formula	space group	method	result
Rb2NpCl8	P-1	r²SCAN+rVV10	electron density-of-states effective mass 9.7 m0; NC (300 K) 7.6e+20 cm^-3; separation between the lowest conduction band and the next one of the same spin 0.00 eV; exchange splitting between the conduction band minima of the two spin channels 0.46 eV; hole DOS mass mdh 16 m0; valence band effective density of states Nv at 300 K 1.6e+21 cm^-3
NiPdF6	R-3	r²SCAN+U	ab-plane effective electron mass 5.5 m0; effective electron mass in the c direction 2.5 m0
Ta5Nb4Fe	P4/mmm	r2SCAN	largest sphere-integrated spin magnetic moment 1.95 μ_B
NiGaO3	P-1	r²SCAN+U	bulk elastic modulus 210 GPa